Computed values

- pre-reaction complex of the gas-phase protolysis Ga(CH3)3 + CH3SH → Ga(CH3S)(CH3)2 + CH4, spin-zero state: ωB97X-D3(BJ) relative entropy at 298 K and 1 bar (vs. separated reactants) -148.8 J/(mol K), q_Hirshfeld (first reactant fragment) -0.25 e
- an intermediate of the gas-phase oxidative addition IrCp + CH4 → IrH(CH3)Cp, triplet, with both the old and the new bonds: ωB97X-D3(BJ) relative entropy at 298 K and 1 bar (vs. separated reactants) -137.6 J/(mol K), iridium–hydrogen interatomic distance for the additional bond joining the reactants 1.99 angstrom, Mayer bond order of the additional Ir–H bond between the two reactants 0.17, q_Hirshfeld (first reactant fragment) -0.10 e, fragment spin population of reactant 1 1.85
- the product complex of the gas-phase protolysis Rh(MeCp)(chd) + N2H4 → Rh(NH2NH)(chd) + MeCpH, singlet; MeCpH: 1-methylcyclopentadiene, chd: 1,3-cyclohexadiene: ωB97X-D3(BJ) relative entropy at 298 K and 1 bar (vs. separated reactants) -182.6 J/(mol K), q_Hirshfeld (first reactant fragment) 0.02 e
- the product complex of the gas-phase ligand exchange In(CH3)F2 + Al(CH3)3 → In(CH3)2F + Al(CH3)2F, singlet: ωB97X-D3(BJ) relative entropy at 298 K and 1 bar (vs. separated reactants) -178.4 J/(mol K), fluorine–aluminum interatomic distance for the additional bond joining the reactants 1.80 angstrom, Mayer bond order of the additional F–Al bond between the two reactants 0.66, q_Hirshfeld (first reactant fragment) 0.05 e
- pre-reaction complex of the gas-phase protolysis MoOF4 + H2O2 → MoO(OOH)F3 + HF, spin-zero state: ωB97X-D3(BJ) relative entropy at 298 K and 1 bar (vs. separated reactants) -147.5 J/(mol K), q_Hirshfeld (first reactant fragment) -0.11 e
- pre-reaction complex of the gas-phase protolysis Al(CH3)2(NH2) + NH3 → Al(CH3)(NH2)2 + CH4, spin-zero state: ωB97X-D3(BJ) relative entropy at 298 K and 1 bar (vs. separated reactants) -130.9 J/(mol K), q_Hirshfeld (first reactant fragment) -0.30 e
- intermediate complex in the ligand exchange VOCl3 + AlI3 → VOCl2I + AlClI2 in the gas phase, spin multiplicity 1, containing both the breaking and the forming bonds: ωB97X-D3(BJ) relative entropy at 298 K and 1 bar (vs. separated reactants) -168.9 J/(mol K), q_Hirshfeld (first reactant fragment) -0.04 e
- intermediate of the gas-phase reaction Ru(C2H5)Cp(CO)2 + C6H5OH → Ru(OC6H5)Cp(CO)2 + C2H6, singlet, whose only reacting bonds are the old Ru-C and the new H-C, off the path; second reactant: a molecular model of a phenolic hydroxyl; surface modeled: an oxidised carbon mask, or a resist: ωB97X-D3(BJ) relative entropy at 298 K and 1 bar (vs. separated reactants) -177.9 J/(mol K), ruthenium–hydrogen interatomic distance for the additional bond joining the reactants 1.84 angstrom, Mayer bond order of the additional Ru–H bond between the two reactants 0.23, q_Hirshfeld (first reactant fragment) 0.65 e
- pre-reaction complex of the gas-phase protolysis InF3 + CH3SH → In(CH3S)F2 + HF, spin-zero state: ωB97X-D3(BJ) relative entropy at 298 K and 1 bar (vs. separated reactants) -141.2 J/(mol K), q_Hirshfeld (first reactant fragment) -0.36 e
- encounter complex for gas-phase conversion of Hf(C2H5)Cl3 and Zn(C2H5)2 into Hf(C2H5)2Cl2 and Zn(C2H5)Cl by ligand exchange, spin-zero state: ωB97X-D3(BJ) relative entropy at 298 K and 1 bar (vs. separated reactants) -197.0 J/(mol K), chlorine–zinc interatomic distance for the additional bond joining the reactants 2.85 angstrom, Mayer bond order of the additional Cl–Zn bond between the two reactants 0.13, q_Hirshfeld (first reactant fragment) -0.11 e
- product complex of the gas-phase protolysis Ni(CH2CHCH2)Cp + (CH3)3CNH2 → Ni((CH3)3CNH)Cp + CH3CHCH2, spin-zero state: ωB97X-D3(BJ) relative entropy at 298 K and 1 bar (vs. separated reactants) -182.2 J/(mol K), q_Hirshfeld (first reactant fragment) 0.17 e
- intermediate complex in the ligand exchange Rh(CH2CHCH2)3 + Zn(C2H5)2 → Rh(CH2CHCH2)2(C2H5) + Zn(CH2CHCH2)(C2H5) in the gas phase, off-pathway species, S = 0, with both reactant-side and product-side bonds: ωB97X-D3(BJ) relative entropy at 298 K and 1 bar (vs. separated reactants) -204.7 J/(mol K), rhodium–zinc interatomic distance for the additional bond joining the reactants 2.53 angstrom, Mayer bond order of the additional Rh–Zn bond between the two reactants 0.19, C–Zn bond length for the shorter additional bond between the two reactants 2.60 angstrom, C-Zn Mayer bond index for the shorter of the additional bonds between the reactant fragments 0.21, length of the longer additional bond between the reactants (C-Zn) 2.61 angstrom
- pre-reaction complex of the gas-phase protolysis Al(CH3O)(CH3)2 + CH3OH → Al(CH3O)2(CH3) + CH4, spin-zero state: ωB97X-D3(BJ) relative entropy at 298 K and 1 bar (vs. separated reactants) -159.5 J/(mol K), q_Hirshfeld (first reactant fragment) -0.26 e
- an intermediate of the gas-phase protolysis Pt(MeCp)(CH3)2I + HI → Pt(MeCp)(CH3)I2 + CH4, singlet, whose only reacting bonds are the old Pt-C and the new H-C: ωB97X-D3(BJ) relative entropy at 298 K and 1 bar (vs. separated reactants) -143.3 J/(mol K), platinum–hydrogen interatomic distance for the additional bond joining the reactants 1.89 angstrom, Mayer bond order of the additional Pt–H bond between the two reactants 0.21, q_Hirshfeld (first reactant fragment) 0.62 e
- pre-reaction complex of the gas-phase protolysis Al(C2H5)2I + HI → Al(C2H5)I2 + C2H6, spin-zero state: ωB97X-D3(BJ) relative entropy at 298 K and 1 bar (vs. separated reactants) -128.9 J/(mol K), q_Hirshfeld (first reactant fragment) -0.25 e
- product complex of the gas-phase abstraction Ru(cod)(CO)3 + O → Ru(cyclo[CH2CH2CHCHCH2CHCHCH])(CO)3 + OH, triplet; cod: 1,5-cyclooctadiene: ωB97X-D3(BJ) relative entropy at 298 K and 1 bar (vs. separated reactants) -91.3 J/(mol K), ruthenium–oxygen interatomic distance for the additional bond joining the reactants 2.03 angstrom, Mayer bond order of the additional Ru–O bond between the two reactants 0.79, q_Hirshfeld (first reactant fragment) 0.44 e, fragment spin population of reactant 1 1.95
- the reactant complex of the gas-phase protolysis ScBr3 + HN(CH3)2 → Sc(N(CH3)2)Br2 + HBr, singlet: ωB97X-D3(BJ) relative entropy at 298 K and 1 bar (vs. separated reactants) -163.0 J/(mol K), q_Hirshfeld (first reactant fragment) -0.33 e
- encounter complex for gas-phase conversion of Sn(CH3)Cl and Al(CH3)3 into Sn(CH3)2 and Al(CH3)2Cl by ligand exchange, spin-zero state: ωB97X-D3(BJ) relative entropy at 298 K and 1 bar (vs. separated reactants) -160.6 J/(mol K), tin–aluminum interatomic distance for the additional bond joining the reactants 2.71 angstrom, Mayer bond order of the additional Sn–Al bond between the two reactants 0.45, q_Hirshfeld (first reactant fragment) 0.04 e
- the reactant complex of the gas-phase protolysis Ta(CH3O)2Br3 + CH3OH → Ta(CH3O)3Br2 + HBr, singlet: ωB97X-D3(BJ) relative entropy at 298 K and 1 bar (vs. separated reactants) -155.6 J/(mol K), q_Hirshfeld (first reactant fragment) -0.19 e
- reactant complex of the gas-phase ligand exchange ScCp2Cl + Al(CH3)3 → Sc(CH3)CpCl + Al(CH3)2Cp, spin-zero state: ωB97X-D3(BJ) relative entropy at 298 K and 1 bar (vs. separated reactants) -214.9 J/(mol K), chlorine–aluminum interatomic distance for the additional bond joining the reactants 2.28 angstrom, Mayer bond order of the additional Cl–Al bond between the two reactants 0.58, q_Hirshfeld (first reactant fragment) 0.13 e
- precursor complex for gas-phase protolysis, Al(N(CH3)2)3 + CH3SH → Al(N(CH3)2)2(CH3S) + HN(CH3)2, spin-zero state: ωB97X-D3(BJ) relative entropy at 298 K and 1 bar (vs. separated reactants) -147.5 J/(mol K), q_Hirshfeld (first reactant fragment) -0.26 e
- pre-reaction complex of the gas-phase insertion TaCl5 + GeH2 → Ta(GeH2Cl)Cl4, spin-zero state: ωB97X-D3(BJ) relative entropy at 298 K and 1 bar (vs. separated reactants) -148.7 J/(mol K), tantalum–hydrogen interatomic distance for the additional bond joining the reactants 1.94 angstrom, Mayer bond order of the additional Ta–H bond between the two reactants 0.42, q_Hirshfeld (first reactant fragment) -0.02 e
- an intermediate of the gas-phase ligand exchange Zr(CH3)2Cl2 + Al(CH3)3 → Zr(CH3)3Cl + Al(CH3)2Cl, singlet, with both the old and the new bonds: ωB97X-D3(BJ) relative entropy at 298 K and 1 bar (vs. separated reactants) -200.2 J/(mol K), zirconium–aluminum interatomic distance for the additional bond joining the reactants 2.81 angstrom, Mayer bond order of the additional Zr–Al bond between the two reactants 0.14, zirconium–carbon interatomic distance for the additional bond joining the reactants 2.70 angstrom, Mayer bond order of the additional Zr–C bond between the two reactants 0.29, q_Hirshfeld (first reactant fragment) -0.08 e
- pre-reaction complex of the gas-phase protolysis RhCl(CO)2 + PH3 → Rh(PH2)(CO)2 + HCl, spin-zero state: ωB97X-D3(BJ) relative entropy at 298 K and 1 bar (vs. separated reactants) -154.5 J/(mol K), q_Hirshfeld (first reactant fragment) -0.23 e